Simulation summary

compound, space group, case, functional, remark, formation energy [eV]
ordered W0.5Mo0.5Si2, "Cmme, #67", "neutral V_W, 36-atom cell, chemical potentials of the pure elements", PET-OMat-S (machine-learned potential), -, 3.46
ordered Hf0.75Ti0.25O2, "C222, #21", "neutral V_O (site 1 of 3), 36-atom cell, chemical potentials of the pure elements", MACE-MPA-0+D3(BJ) (machine-learned potential), -, 5.84
GeSi9, R3m, "neutral Si vacancy (site 7 of 9), 40-atom cell, Ge-rich", PET-OMAD-S (machine-learned potential), -, 2.52
gallium selenide GaSe, -, "neutral Ga_Se in a sheet, 36-site supercell, μ_Ga at the Ga-rich limit", DFT (LDA), doubtful: it includes the strain energy of another functional's geometry, 1.90
scandium yttrium aluminum nitride Sc2Y3AlN6, "P2/m, #10", "neutral V_N (next to 4 Sc and 2 Y), 24-atom cell, chemical potentials of the pure elements", DFT-PBE, -, 3.29
Si2CGe, "R3m, #160", "neutral V_Ge (site 2 of 2), 32-atom cell, chemical potentials of the pure elements", SCAN, doubtful: it includes the strain energy of another functional's geometry, -0.31
cobalt nickel silicide Co3NiSi8, "Cmmm, #65", "neutral V_Co (site 1 of 2), 24-atom cell, chemical potentials of the pure elements", DFT-PBEsol, -, 2.98
niobium molybdenum nitride Nb2MoN3, "Cmcm, #63", "neutral V_Nb, 36-atom cell, chemical potentials of the pure elements", DFT-PBE, doubtful: it includes the strain energy of another functional's geometry, 0.44
ordered LiMg0.75Cd0.25, "R-3m, #166", "neutral V_Li (next to 1 Cd, 6 Li and 7 Mg), 32-atom cell, chemical potentials of the pure elements", DFT-PBE, doubtful: it includes the strain energy of another functional's geometry, 0.70
BaPtZnGa, R3m, "neutral Ga vacancy, 32-atom cell, from the pure elements", DFT-r2SCAN, doubtful: it includes the strain energy of another functional's geometry, 1.68
SnGe3Si2N8, "Pm, #6", "neutral V_N (site 3 of 8), 42-atom cell, chemical potentials of the pure elements", DFT-r2SCAN, -, 4.63
indium gallium aluminum nitride In3Ga2AlN6, "Cm, #8", "neutral Ga_In (site 1 of 3), 36-atom cell, chemical potentials of the pure elements", r2SCAN+rVV10, doubtful: it includes the strain energy of another functional's geometry, -1.31
potassium manganese arsenide KMnAs, "P4/nmm, #129", "neutral V_K, 24-atom cell, chemical potentials of the pure elements", DFT-PBE, doubtful: it includes the strain energy of another functional's geometry, 1.07
GaGeTe, -, "neutral Ga vacancy in a sheet, 24-atom cell, from the pure elements", PET-OMat-S (machine-learned potential), -, 1.86
GaBSb2, "R3m, #160", "neutral V_Sb (next to 3 B and 1 Ga), 28-atom cell, chemical potentials of the pure elements", revPBE, doubtful: it includes the strain energy of another functional's geometry, -0.03
titanium platinum nickel silicide Ti4PtNi3Si4, "Pm, #6", "neutral V_Si (site 1 of 4), 24-atom cell, chemical potentials of the pure elements", r2SCAN+rVV10, doubtful: it includes the strain energy of another functional's geometry, 4.11
hafnium zirconium titanium nitride Hf2Zr3TiN6, "P3m1, #156", "neutral V_Ti, 48-atom cell, chemical potentials of the pure elements", MACE-MPA-0 (machine-learned potential), -, 2.94
ordered Hf0.5Zr0.5W2, "F-43m, #216", "neutral V_W, 24-atom cell, chemical potentials of the pure elements", revPBE, doubtful: it includes the strain energy of another functional's geometry, 4.04
NaI, Fm-3m, "neutral Na vacancy, 32-atom cell, Na-rich", PBE+D3(BJ), -, 3.75
B1 HfN, -, "neutral N_i, 32-site supercell, μ_Hf at the Hf-rich limit", DFT-PBEsol, doubtful, 6.94
3R-AgInO2, -, "neutral H_i, 28-atom cell, chemical potentials of the pure elements", PBE+D4, doubtful: it includes the strain energy of another functional's geometry, 0.33
GeSi5, "P3m1, #156", "neutral V_Si (site 7 of 10), 36-site supercell, μ_Ge at the Ge-rich limit", DFT-PBE, -, 3.37
Sn3GeO8, Pmmm, "neutral O vacancy (site 1 of 4), 24-atom cell, from the pure elements", LAK, doubtful: it includes the strain energy of another functional's geometry, 4.65
hafnium nitride Hf3N4, "Fd-3m, #227", "neutral V_N, 28-site supercell, μ_N at the N-rich limit", DFT-PBEsol, doubtful, 3.86